DFT results

Compound  Space group  Functional  Remark  Result
ZrTiAs  I4/mmm  GGA-PBEsol  -  phonon-limited resistivity at 300 K along the best direction 15.67 μΩ cm; ratio of the highest to the lowest resistivity by direction 3.81; resistivity at 300 K of a square wire 8 nm wide 32.6 μΩ cm
LiAg3Te4  Pnma, No. 62  r2SCAN+rVV10 with independent particles and HSE06's gap, where absorption reaches 1 per μm  by direct transitions alone, 0.07 eV above the indirect gap  photon energy at which absorption reaches 1 per μm 1.03 eV